Within r²SCAN, CaPdTe in I4_1md (fixed SrPdTe cell) is found to have a nearest-neighbor distance averaged over all atoms of 2.890 Å and an average Ca-site bond length (12 nearest neighbors) of 3.473 Å.
Zr2NbMo5 in C2/m was studied in r²SCAN+SOC, where its density of electronic states g(E) within roughly 0.2 eV on either side of the Fermi level equals 0.855 states/eV per atom.
Within GGA-PBEsol, Lu2MoO6 in I-42m is found to have a computed energy band gap of 3.33 eV.
Within GGA-PBEsol, Mo2BC in Amm2 is found to have a volume of 9.9 A^3/atom.
Within PET-MAD-S 1.6 (machine-learned potential), Zr2Ti3VC6 in P4/mmm is found to have a C44 of 147.2 GPa, a Poisson's ratio (Voigt–Reuss–Hill average) of 0.207, a longitudinal sound velocity vl (polycrystalline) of 8.926 km s⁻¹, an isotropic aggregate VS of 5.424 km s⁻¹ and a Debye temperature derived from elastic moduli of 799.7 K.
Within GGA-PBEsol, MgTl2ZnF6 in Fm-3m is found to have a volume of 13.7 A^3/atom.
Within r²SCAN, Nb3Mo3CuAl in R3 is found to have an a-axis lattice constant of 7.120 Å, a c-axis length of 8.686 Å, a mass per unit volume of 8.583 g/cm^3 and a nearest-neighbor distance averaged over all atoms of 2.568 Å.
Within PET-MAD-S 1.6+D3(BJ) (machine-learned potential), ZnGa2GeN4 in I-42m (ε_biax = +3% in the (001) plane) is found to have a strain energy of 14.64 meV per atom and a ⟨σ∥⟩ (tension positive) of 6.778 GPa.